Computed values

When Fe substituting for P in Mg2PN3 [Cmc21] (1 in 6) is calculated with PBEsol (remark: doubtful), the substitutional energy is 3.95 eV.
We ran LDA on Bi substituting for Zn (site 1 of 5) in MgZn5SeTe5 [P1] (1 in 10) (remark: doubtful: it includes the strain energy of another functional's geometry) and found that its substitutional energy is 1.85 eV.